DFT results

HSE06 gives TiNbSb [No. 139] an E_f of -0.49 eV per atom. r²SCAN+rVV10 predicts that Co₂Ni₄Pt₃ [No. 12] has an E_f of -0.03 eV per atom.